DFT results

A (100)-oriented surface of niobium sulfide (NbS2) in P42/mnm (12.0 Å film) was studied in DFT-PBEsol, where its avg. NN distance r_NN equals 2.367 Å, its z_max − z_min of the slab's atomic positions equals 11.67 Å and its minimum nearest-neighbour distance equals 2.303 Å.
Within DFT-PBE, intermetallic Cu2Al3(10-11) in R-3m (7.3 Å film) is found to have an avg. NN distance r_NN of 2.517 Å, a z_max − z_min of the slab's atomic positions of 6.130 Å and a minimum nearest-neighbour distance of 2.451 Å.